When BaSb3 in C2/m is calculated with HSE06, the density of states within about 0.4 eV of the Fermi energy is 0.107 states/eV per atom.
We ran r2SCAN+rVV10 on NiRh7Pd2 in C2 and found that its density of states within about 0.4 eV of the Fermi energy is 1.388 states/eV per atom, its spin polarization ratio near the Fermi energy is -3.05 % and its maximum local spin moment is 1.012 μB.